Computed values

| Formula | Symmetry | Case | Theory | Result |
|---|---|---|---|---|
| La6CO5 | C2/m | (010) face, 16.4 Å film | HISS | electron work function 2.74 eV |
| Y6In2CO | Fm-3m | point defect N_O, 1 in 4 | r²SCAN | density of states N(E) averaged over approximately EF ± 0.4 eV 0.377 states/eV per atom |
| Sc5CoGa4 | P4/mmm | (110) face, 9.1 Å film | GGA-PBEsol | electron work function 3.77 eV |
| Ba3NiGe2O8 | P-3m1 | point defect N_O (5-fold site), 1 in 16 | PBEsol+DMFT | largest local d moment surviving at long times in the paramagnet 1.872 μ_B; highest instantaneous on-site magnetic moment of the d electrons 1.907 μ_B |
| BaIrCu | C2/m | point defect La_Ba, 1 in 12 | r²SCAN | length of lattice vector a 11.68 Å; b lattice parameter 4.439 Å; unit-cell edge length c 6.102 Å; mean dopant-site bond length (CN = 11) 3.317 Å; change in average atomic volume -1.199 % |
| Mg6Y2Zr | P6/mmm | - | r2SCAN+rVV10 | computed VBM–CBM gap 0.00 eV |
| ordered InSe0.75S0.25 | Pm | - | GW (G₀W₀@r2SCAN) | computed maximum bandgap in the neighbourhood of the Fermi energy 1.385 eV; computed HOMO-LUMO gap 1.385 eV |
| Cs2Al2P2S | C2/m | (110) face, 11.2 Å film | HSE | E_vac − E_VBM 3.60 eV |